Simulation summary

1. non-crystalline InGaZnO4, O atom (neighbours Ga at 1.89 Å (which has 5 O), In at 2.07 Å (6 O), In at 2.28 Å (6 O), In at 2.52 Å (6 O)), defect-free, quenched sample 1, 1 eV broadening, energy scale calibrated to ZnO's measured peak: LAK with a full core hole on r²SCAN geometries (remark: such values missed their lab check; a learned potential made the glass) onset of the O K-edge absorption (where the cross-section reaches 0.25 Mb) 531.78 eV, centroid of the O K-edge absorption (over 528 to 548 eV) 538.52 eV, peak energy of the O K-edge absorption (1st of 3 peaks) 533.2 eV, peak energy of the O K-edge absorption (2nd of 3 peaks) 537.3 eV, peak energy of the O K-edge absorption (3rd of 3 peaks) 540.4 eV